{"formula": "Ho3CoSi2", "sg": "Pnma", "xc": "GGA-PBE", "volume [Å³/atom]": 21.2}